Calculated properties

Calculations on HfZr$_{2}$TiSi$_{4}$ (Pmm2) (external pressure of 12 GPa) with DFT-PBEsol yield a cell volume per atom of 15.3 Å3/atom.